Simulation summary

transition-state theory on rev-vdW-DF2//r2SCAN+rVV10 gives the reaction [C4H9O3P]H* + MoCl5 → [C4H9O3P]MoCl4* + HCl at a full inhibitor layer of butylphosphonic acid (bound by BuPO3H2 + OH* → PC4H10O3* + H2O; 0.7 per nm²) on methyl-terminated amorphous SiO2 with residual OH (2.8 Si-CH3 and 1.4 OH per nm²), a model of SiOCH (A = 1.45 nm², P = 10 Pa) (remark: not checked against measurements; one patch of a glass that a learned potential made; the slab may have a lower form; with estimated vibrations) an Arrhenius activation energy for reaction from the adsorbed state (400 °C) of 0.83 eV, a log10 of the rate constant from the adsorbed state in s⁻¹ at 400 °C of 7.0 and a log10 of the reactive sticking probability at 400 °C of -1.7. transition-state theory on optB88-vdW//r2SCAN+rVV10 predicts that the reaction Hf(NMe2)4 → C8H23HfN4* + H* (by C-H scission; Hf(NMe2)4 = tetrakis(dimethylamido)hafnium) at a full inhibitor layer of (diethylamino)trimethylsilane (bound by SiMe3(NEt2) → SiC7H18N* + ½ H2; 2.0 per nm²), less one molecule per cell, on pristine W(110) (A = 1.48 nm², P = 10 Pa) (remark: not checked against measurements; an unconfirmed saddle; with estimated vibrations) has an Arrhenius activation energy for reaction from the adsorbed state (250 °C) of 0.26 eV, a log10 of the rate constant from the adsorbed state in s⁻¹ at 250 °C of 10.6, a log10 of the back-reaction rate constant in s⁻¹ at 250 °C of 3.5 and a log10 of the reactive sticking probability at 250 °C of 0.0. transition-state theory on rev-vdW-DF2//r2SCAN+rVV10 predicts that the reaction [C4H10O3Si]H* + Ru(EtCp)2 → [C4H10O3Si]Ru(EtCp)* + EtCpH (Ru(EtCp)2 = bis(ethylcyclopentadienyl)ruthenium) at a full inhibitor layer of butyltrihydroxysilane (bound by Si(nBu)(OH)3 + NH2* → SiC4H11O3* + NH3; 3.4 per nm²), less one molecule per cell, on amorphous Si3N4 film surface with NH2 and NH site densities of 4.3 and 4.3 nm⁻², respectively (A = 1.16 nm², P = 10 Pa) (remark: not checked against measurements; its edge-sharing tetrahedra may be unusually reactive; one patch of a glass that a learned potential made; the reference layer relaxed to a lower form; the slab has a lower form; with estimated vibrations) has an Arrhenius activation energy for reaction from the adsorbed state (250 °C) of 2.10 eV, a log10 of the rate constant from the adsorbed state in s⁻¹ at 250 °C of -7.3, a log10 of the back-reaction rate constant in s⁻¹ at 250 °C of 4.9, an Arrhenius activation energy for desorption of the gaseous product at 250 °C of 1.71 eV, a log10 of the first-order rate constant for desorption of the gaseous product in s⁻¹ at 250 °C of 2.0 and a log₁₀ of the forward reaction rate per surface site (s⁻¹) at 250 °C, back reaction ignored of -11.0. transition-state theory on HSE06-D3(BJ)//r2SCAN+rVV10 predicts that the reaction Hf(NMe2)4 → HfC8H24N4(H)* (in which the surface's O-H bond parts, with what it took from the surface in brackets; Hf(NMe2)4 = tetrakis(dimethylamido)hafnium) at a full inhibitor layer of hexafluoroacetylacetone (enol) (bound by Hhfac + OH* → C5HO2F6* + H2O; 2.5 per nm²) on a-HfO2 (6.7 OH/nm²) (A = 1.19 nm², P = 10 Pa) (remark: not checked against measurements; an unconfirmed saddle; one patch of a glass that a learned potential made; with estimated vibrations) has an Arrhenius activation energy for reaction from the adsorbed state (250 °C) of 1.04 eV, a log10 of the rate constant from the adsorbed state in s⁻¹ at 250 °C of -1.3 and a log₁₀ of the forward reaction rate per surface site (s⁻¹) at 250 °C, back reaction ignored of -11.8. transition-state theory on rev-vdW-DF2//r2SCAN+rVV10 gives the reaction [C2H3O2]* + Ru(EtCp)(dmpd) → dmpd* + [C2H3O2]Ru(EtCp)* (Ru(EtCp)(dmpd) = (2,4-dimethylpentadienyl)(ethylcyclopentadienyl)ruthenium) at a full inhibitor layer of acetic acid (bound by AcOH → C2H3O2* + ½ H2; 5.6 per nm²) on bare TiN(100) (1.78 nm² cell, gas at 10 Pa) (remark: not checked against measurements; from a constrained structure, not a true saddle; its electronic state is in doubt; with estimated vibrations) an Arrhenius activation energy for reaction from the adsorbed state (250 °C) of 5.78 eV and a log10 of the rate constant from the adsorbed state in s⁻¹ at 250 °C of -42.2. transition-state theory on optB88-vdW//r2SCAN+rVV10 predicts that the reaction O-H* + MoO2Cl2 → O-MoO2Cl* + HCl on OH-terminated 4H-SiC(0001) (one OH per surface Si atom) (A = 0.98 nm², P = 10 Pa) (remark: r2SCAN+rVV10 missed its lab check on sticking probabilities; a higher saddle may lie on the way; a lower path may exist; on the hexagonally stacked one of this polytype's two terraces) has an Arrhenius activation energy for reaction from the adsorbed state (250 °C) of 0.62 eV, a log10 of the rate constant from the adsorbed state in s⁻¹ at 250 °C of 4.3, a log10 of the back-reaction rate constant in s⁻¹ at 250 °C of 1.7 and a log10 of the reactive sticking probability at 250 °C of -8.5. transition-state theory on r2SCAN+rVV10 predicts that the reaction SiMe2(tBu)(NMe2) → C8H20NSi* + H* (by C-H scission; SiMe2(tBu)(NMe2) = (tert-butyl)(dimethylamino)dimethylsilane) on pristine Ru(0001) (A = 1.01 nm², P = 10 Pa) (remark: this method missed its lab check on sticking probabilities) has an Arrhenius activation energy for reaction from the adsorbed state (250 °C) of 0.22 eV, a log10 A (s⁻¹), reaction from the adsorbed state, 250 °C of 12.6, a log10 of the rate constant from the adsorbed state in s⁻¹ at 250 °C of 10.4, a log10 of the back-reaction rate constant in s⁻¹ at 250 °C of 1.7 and a log10 of the reactive sticking probability at 250 °C of 0.0. transition-state theory on r2SCAN+rVV10 gives the reaction SiH3(NiPr2) → SiH2(NiPr2)* + H* (SiH3(NiPr2) = (diisopropylamino)silane) at a full inhibitor layer of butanethiol (bound by BuSH → C4H9S* + ½ H2; 5.9 per nm²), less one molecule per cell, on pristine Mo(110) (A = 1.54 nm², P = 10 Pa) (remark: not checked against measurements; from a constrained structure, not a true saddle; the top may be a constrained point on the way into the layer; with estimated vibrations) an Arrhenius activation energy for reaction from the adsorbed state (250 °C) of 1.14 eV, a log10 A (s⁻¹), reaction from the adsorbed state, 250 °C of 12.1, a log10 of the rate constant from the adsorbed state in s⁻¹ at 250 °C of 1.0 and a log10 of the reactive sticking probability at 250 °C of -13.9. transition-state theory on rev-vdW-DF2//r2SCAN+rVV10 predicts that the reaction Ru(tmm)(CO)3 → Ru(tmm)(CO)2* + CO (Ru(tmm)(CO)3 = tricarbonyl(trimethylenemethane)ruthenium) at a full inhibitor layer of ethanol (bound by EtOH + OH* → C2H5O* + H2O; 5.6 per nm²), less one molecule per cell, on Cu2O(100) model of the Cu native oxide, with 5.6 bridging OH sites per nm² (A = 1.43 nm², P = 10 Pa) (remark: not checked against measurements; with estimated vibrations) has an Arrhenius activation energy for reaction from the adsorbed state (250 °C) of 2.61 eV, a log10 of the rate constant from the adsorbed state in s⁻¹ at 250 °C of -12.8, a log10 of the back-reaction rate constant in s⁻¹ at 250 °C of 0.6, an Arrhenius activation energy for desorption of the gaseous product at 250 °C of 1.07 eV, a log10 of the first-order rate constant for desorption of the gaseous product in s⁻¹ at 250 °C of 5.5 and a log10 of the reactive sticking probability at 250 °C of -26.1. transition-state theory on optB88-vdW//r2SCAN+rVV10 predicts that the reaction O-H* + RuO4 → O-RuO3(OH)* on disordered RuO2 layer on Ru(0001), with 3.8 OH per nm² (a model of ruthenium's native oxide) (1.57 nm² cell, gas at 10 Pa) (remark: r2SCAN+rVV10 missed its lab check on sticking probabilities; a structure isn't fully relaxed; includes a rearrangement of the surface; its electronic state is in doubt; one patch of a glass that a learned potential made) has an Arrhenius activation energy for reaction from the adsorbed state (250 °C) of 0.61 eV, a log10 of the rate constant from the adsorbed state in s⁻¹ at 250 °C of 7.2 and a log₁₀ of the forward reaction rate per surface site (s⁻¹) at 250 °C, back reaction ignored of 4.3. transition-state theory on r2SCAN+rVV10 gives the reaction O-H* + HfCl4 → O-HfCl3* + HCl on Si(100)-(2×1), with one OH and one H on each dimer, and every OH on the same side of the row (1.18 nm² cell, gas at 10 Pa) (remark: this method missed its lab check on sticking probabilities) an Arrhenius activation energy for reaction from the adsorbed state (250 °C) of 0.57 eV, a log10 A (s⁻¹), reaction from the adsorbed state, 250 °C of 12.5, a log10 of the rate constant from the adsorbed state in s⁻¹ at 250 °C of 7.0, a log10 of the back-reaction rate constant in s⁻¹ at 250 °C of 11.4 and a log10 of the reactive sticking probability at 250 °C of -0.1. transition-state theory on HSE06-D3(BJ)//r2SCAN+rVV10 gives the reaction O-H* + Ru(EtCp)2 → O-Ru(EtCp)* + EtCpH (Ru(EtCp)2 = bis(ethylcyclopentadienyl)ruthenium) at a full inhibitor layer of trimethoxy(propyl)silane (bound by Si(nPr)(OMe)3 + H* → SiC5H13O2* + CH4O; 1.6 per nm²), less one molecule per cell, on a-Ta2O5 (4.7 OH/nm²) (A = 1.27 nm², P = 10 Pa) (remark: not checked against measurements; from a constrained structure, not a true saddle; one patch of a glass that a learned potential made; the slab has a lower form; with estimated vibrations) an Arrhenius activation energy for reaction from the adsorbed state (250 °C) of 1.09 eV, a log10 of the rate constant from the adsorbed state in s⁻¹ at 250 °C of 1.6, a log10 of the back-reaction rate constant in s⁻¹ at 250 °C of 11.6 and a log₁₀ of the forward reaction rate per surface site (s⁻¹) at 250 °C, back reaction ignored of -1.3.